Q: What does r2SCAN + spin-orbit coupling give for NiVTe (P-3m1)?
A: The Te orbital magnetic moment (spin quantization axis along c) is 0.001 Bohr magnetons, the orbital moment μ_L of V for spins parallel to the a axis is 0.011 Bohr magnetons and the orbital moment μ_L of Te for spins parallel to the a axis is 0.002 Bohr magnetons.

Task: estimate the r2SCAN + spin-orbit coupling result for CMgMn3 (P4mm, No. 99).
Answer: C orbital magnetic moment (spin quantization axis along c) -0.003 Bohr magnetons and orbital moment μ_L of C for spins parallel to the a axis 0.000 Bohr magnetons

Task: estimate the r2SCAN result for BaIr2P2 (I4/mmm, No. 139).
Answer: EFG V_zz (Ir) 3.08 ×10²¹ V/m² and iridium electric field gradient (EFG) asymmetry parameter 0.00

Task: estimate the r2SCAN+rVV10 result for Mn2Te2Y5 (Cmcm, No. 63).
Answer: average Bader volume per Y atom 20.1 Å3 and average Bader volume per Te atom 39.3 Å3

Q: What does r2SCAN with HSE06 band edges give for a tungsten monovacancy in Ca3O6W (R-3, No. 148) (site 3a at 0 0 0, in the growth that favours it most)?
A: The defect formation energy at mid-gap is 8.18 eV.

Task: estimate the r2SCAN+rVV10 result for Ba4NPt (C2/m, No. 12).
Answer: ρ × λ (worst axis) 285 ×10⁻¹⁶ Ω m²

Q: What does HSE06 + spin-orbit coupling give for electrons in Nb(S2)(P2S6) (Cmce)?
A: The maximum PF/τ at 300 K is 5.2 ×10¹⁰ W/(m K² s), the maximum PF/τ at 600 K is 8.0 ×10¹⁰ W/(m K² s) and the maximum PF/τ at 900 K is 9.8 ×10¹⁰ W/(m K² s).

Task: estimate the r2SCAN+rVV10 result for HgPaCl4 (Imma).
Answer: EFG V_zz (Hg) -2.51 ×10²¹ V/m², mercury electric field gradient (EFG) asymmetry parameter 0.28, Hg NQCC (absolute value) 23.5 MHz and highest ν_NQR(Hg) 11.9 MHz

Q: What does r2SCAN + spin-orbit coupling give for electrons in AuCuSe3Te (P21/m, No. 11) (remark: The undoped crystal's own electrons and holes change the coefficient by 10 μV/K or more up to 10¹⁹ per cm³ at 300 K, up to 10²⁰ at 600 K and up to 10²⁰ at 900 K, and the second set's often at heavier doping and lower temperature too. Those values hang on the gap, and on giving electrons and holes the same relaxation time. r2SCAN usually makes a gap too narrow. HSE06 gives these bands a gap of 0.37 eV)?
A: The Seebeck coefficient at 300 K and a carrier concentration of 1e+21 cm⁻³ is -28 μV/K.

Task: estimate the r2SCAN result for BeGd2Ir2 (Immm, No. 71).
Answer: EFG V_zz (Ir) -40.4 ×10²¹ V/m² and iridium electric field gradient (EFG) asymmetry parameter 0.51

Q: What does HSE06 + spin-orbit coupling give for AsBa4BiO (I4mm, No. 107)?
A: The σ/τ at zero doping and T = 300 K is 1.3e-06 ×10¹⁸ per Ω m s.

Q: What does r2SCAN give for GaNiPd3 (C2/m, No. 12)?
A: The EFG V_zz (Ni) is 1.81 ×10²¹ V/m², the nickel electric field gradient (EFG) asymmetry parameter is 0.45, the Ni NQCC (absolute value) is 7.09 MHz, the highest ν_NQR(Ni) is 3.66 MHz, the EFG V_zz (Ga) is 4.55 ×10²¹ V/m² and the gallium electric field gradient (EFG) asymmetry parameter is 0.76.

Q: What does HSE06 + spin-orbit coupling give for ordered Sn0.2Ge0.8Te0.8Se0.2 (R3m, No. 160)?
A: The undoped thermopower at 300 K with ∇T along c is -511 μV/K, the undoped thermopower at 600 K with ∇T along c is -275 μV/K and the undoped thermopower at 900 K with ∇T along c is -168 μV/K.

Task: estimate the r2SCAN result for Ir2PtRh2 (P-3m1, No. 164).
Answer: EFG V_zz (Ir) 1.28 ×10²¹ V/m², iridium electric field gradient (EFG) asymmetry parameter 0.00, Ir NQCC (absolute value) 25.2 MHz, highest ν_NQR(Ir) 12.6 MHz, EFG V_zz (Pt) 4.31 ×10²¹ V/m² and platinum electric field gradient (EFG) asymmetry parameter 0.00

Task: estimate the r2SCAN with HSE06 band edges result for Al on In's site in In3AlO6 (R-3) (in the growth that favours it most).
Answer: defect formation energy at mid-gap 0.97 eV

Q: What does GW (G0W0@HSE06) give for CdCu2S2SnTe2 (Fmm2, No. 42)?
A: The computed smallest direct band-gap energy E_g,dir is 0.82 eV.